DFT results

tetragonal tin monophosphide, r2SCAN-relaxed structure by HSE06 + Boltzmann transport with a constant mean free path (remark: the same calculation in r2SCAN missed its lab check; so anisotropic that a polycrystal's value can lie far from the mean) => normal Hall coefficient at 295 K (low field along a, negative for n-type conduction) -2.97 ×10⁻¹⁰ m³/C, weak-field ordinary Hall constant at 295 K for a c-axis field (positive if hole-like) -2.79 ×10⁻¹⁰ m³/C, ordinary ⟨R$_H$⟩ (295 K, B → 0, orientation average) -2.91 ×10⁻¹⁰ m³/C
La3Te4 [I-43d], r2SCAN structure by HSE06 + Boltzmann transport with a constant mean free path (remark: the same calculation in r2SCAN missed its lab check; without dispersion, so weakly bound layers or chains may lie too far apart) => 295 K ordinary Hall coeff. (low field, − for electrons, + for holes) -14.2 ×10⁻¹⁰ m³/C
Li2Ca [Fd-3m], r2SCAN structure by r2SCAN + Boltzmann transport with a constant mean free path (remark: this method missed its lab check) => 295 K ordinary Hall coeff. (low field, − for electrons, + for holes) -1.39 ×10⁻¹⁰ m³/C
Ca2MgPd2 [Immm], r2SCAN structure, axes a < b < c by LAK + Boltzmann transport with a constant mean free path (remark: the same calculation in r2SCAN missed its lab check; the mean Hall coefficient's sign depends on the scattering that is assumed) => normal Hall coefficient at 295 K (low field along a, negative for n-type conduction) 0.602 ×10⁻¹⁰ m³/C, normal Hall coefficient at 295 K (low field along b, negative for n-type conduction) 0.184 ×10⁻¹⁰ m³/C, weak-field ordinary Hall constant at 295 K for a c-axis field (positive if hole-like) 0.066 ×10⁻¹⁰ m³/C, ordinary ⟨R$_H$⟩ (295 K, B → 0, orientation average) 0.284 ×10⁻¹⁰ m³/C